Simulation summary

1. clean (100) surface of TiN, reaction [C6H6N]* + W(CO)6 → [C6H6N]W(CO)5* + CO at a full inhibitor layer of aniline (bound by aniline → C6H6N* + ½ H2; 4.5 per nm²), 1.78 nm² cell, gas at 10 Pa: transition-state theory on rev-vdW-DF2//r2SCAN+rVV10 (remark: not checked against measurements; from a constrained structure, not a true saddle; its electronic state is in doubt; the final products' energy is unknown; with estimated vibrations) log10 of the net turnover frequency in s⁻¹ at 150 °C, neglecting competing reactions -67.0, log10 of the net turnover frequency in s⁻¹ at 250 °C, neglecting competing reactions -54.6, log10 of the net turnover frequency in s⁻¹ at 350 °C, neglecting competing reactions -46.1
2. amorphous HfO2 surface bearing 6.7 OH groups per nm², reaction O-H* + ZrCl4 → O-ZrCl3* + HCl at a full inhibitor layer of aniline (bound by aniline + OH* → C6H6N* + H2O; 4.2 per nm²), 1.19 nm² cell, gas at 10 Pa: transition-state theory on r2SCAN+rVV10 (remark: not checked against measurements; one patch of a glass that a learned potential made; with estimated vibrations) log10 of the net turnover frequency in s⁻¹ at 150 °C, neglecting competing reactions -7.9, log10 of the net turnover frequency in s⁻¹ at 250 °C, neglecting competing reactions -6.8, log10 of the net turnover frequency in s⁻¹ at 350 °C, neglecting competing reactions -6.0
3. amorphous SiO2 surface bearing 4.1 OH groups per nm², reaction O-[C3H9Si]* + TiI4 → O-TiI3* + [C3H9Si]I at a full inhibitor layer of (dimethylamino)trimethylsilane (bound by SiMe3(NMe2) + H* → SiC3H9* + C2H7N; 2.8 per nm²), 1.45 nm² cell, gas at 10 Pa: transition-state theory on HSE06-D3(BJ)//r2SCAN+rVV10 (remark: not checked against measurements; one patch of a glass that a learned potential made; the slab has a lower form; with estimated vibrations) log10 of the net turnover frequency in s⁻¹ at 250 °C, neglecting competing reactions -18.0, log10 of the net turnover frequency in s⁻¹ at 400 °C, neglecting competing reactions -14.5, log10 of the net turnover frequency in s⁻¹ at 550 °C, neglecting competing reactions -12.2
4. clean Cu(100), reaction Ru(tmm)(CO)3 → Ru(tmm)(CO)2* + CO* (Ru(tmm)(CO)3 = tricarbonyl(trimethylenemethane)ruthenium) at a full inhibitor layer of (dimethylamino)trimethylsilane (bound by SiMe3(NMe2) → SiC5H14N* + ½ H2; 2.0 per nm²), less one molecule per cell,, 1.01 nm² cell, gas at 10 Pa: transition-state theory on r2SCAN+rVV10 (remark: not checked against measurements; the product can fall back, so it assumes a further step that takes 1 s; with estimated vibrations) log10 of the net turnover frequency in s⁻¹ at 150 °C, neglecting competing reactions 4.2, log10 of the net turnover frequency in s⁻¹ at 250 °C, neglecting competing reactions 3.9, log10 of the net turnover frequency in s⁻¹ at 350 °C, neglecting competing reactions 2.5
5. clean Ru(0001), reaction [C5H7O2]* + Ru(tmm)(CO)3 → [C5H7O2]Ru(tmm)(CO)2* + CO (Ru(tmm)(CO)3 = tricarbonyl(trimethylenemethane)ruthenium) at a full inhibitor layer of acetylacetone (enol) (bound by Hacac → C5H7O2* + ½ H2; 2.5 per nm²), less one molecule per cell,, 1.57 nm² cell, gas at 10 Pa: transition-state theory on optB88-vdW//r2SCAN+rVV10 (remark: not checked against measurements; a higher saddle may lie on the way; from a constrained structure, not a true saddle; other bonds change too; the top may be a constrained point on the way into the layer; with estimated vibrations) log10 of the net turnover frequency in s⁻¹ at 150 °C, neglecting competing reactions -1.2, log10 of the net turnover frequency in s⁻¹ at 250 °C, neglecting competing reactions -1.0, log10 of the net turnover frequency in s⁻¹ at 350 °C, neglecting competing reactions -0.9